Computed values

Crystal  Symmetry  System  Theory  Remark  Result
NbMoMgC  P-3m1  on the lattice of NbMoInC  HSE06  -  mean density of states in a window of roughly ±0.2 eV centred on EF 0.492 states/eV per atom
C₂₀H₁₄N₄  P-1, no. 2  pressurized to 3 GPa  rVV10  -  CBM effective mass 1.60 mₑ
Y₄SeO₂  R-3m, no. 166  (11-20) biaxial strain, ε = -0.5%  r2SCAN  -  unit-cell parameter c 35.70 Å; density ρ 5.685 g/cm3; mean nearest-neighbour distance 2.483 Å; shortest O–neighbor distance in the first coordination shell 2.364 Å; longest O bond length in the first coordination shell 2.557 Å; ε⊥ (normal to the (11-20) plane) 0.323 %
ordered ZnS₀.₇₅Te₀.₁₂₅Se₀.₁₂₅  Pm, no. 6  -  mBJ  -  CBM effective mass 0.25 mₑ
BaCaSnBiO₆  F-43m, no. 216  pressurized to 3 GPa  LDA  -  mean density of states in a window of roughly ±0.2 eV centred on EF 0.102 states/eV per atom
Sn₂BiAsSe₅  Cmc2₁, no. 36  -  PBEsol  -  density ρ 6.223 g/cm3; mean nearest-neighbour distance 2.750 Å; unit-cell edge length a 3.921 Å; unit-cell edge length b 17.00 Å; unit-cell parameter c 14.67 Å; average distance from the As site to its 6 nearest neighbors 2.700 Å
lanthanum nickel tin oxide La₂NiSnO₆  P4/mmm, no. 123  pressurized to 6 GPa  PBEsol  doubtful  volume per atom 12 Å³/atom
W-Co compound WCo₇  Fm-3m, no. 225  -  rVV10  -  magnetic moment 1.0 μB/atom
strontium zinc oxide Sr₃ZnO₄  Amm2, no. 38  fixed Ba₃ZnO₄ cell  HSE06  -  calculated band gap 2.9 eV
tetragonal CHN  I4mm  -  HSE06+D3  doubtful: two programs disagree under rVV10  volume per atom 14 Å³/atom
zirconium niobium silicide Zr₂NbSi₂  P4/mbm, no. 127  -  r2SCAN  -  volume per atom 18 Å³/atom
Mg-V-Fe compound MgV₃Fe₈  R3m, no. 160  -  BEEF-vdW  doubtful  magnetic moment 0.8 μB/atom